compound & space group & system & method & result \\
\hline
tetragonal Zr$_2$MgN$_3$Br & P4/mmm & - & DFT (PBEsol) & density of states within about 0.2 eV of the Fermi level 0.181 states/eV per atom; shear modulus (Hill average) 68.39 GPa; Young's modulus (Hill average) 177.6 GPa; elastic constant C11 346.8 GPa; elastic constant C12 104.8 GPa; elastic constant C13 45.88 GPa \\
monoclinic VTi$_2$HfO$_8$ & P2 & +0.8% (010) biaxial strain & DFT (PBEsol) & net moment 0.1 μB per atom \\
rhombohedral ZnHg$_3$SSe$_3$ & R3m & - & Stillinger-Weber (force field) & volume 26 Å³ per atom \\
monoclinic TaAlO$_4$ & C2/m & - & r2SCAN meta-GGA & computed band gap 4.6 eV \\